Q: What does DFT (r2SCAN) give for HgZnTeS(11-20) surface (space group R3m, rhombohedral)?
A: The surface energy is 0.26 J/m2.

Q: What does DFT (r2SCAN) give for LaPdHg (space group P-62m, hexagonal)?
A: The formation energy is -0.79 eV/atom.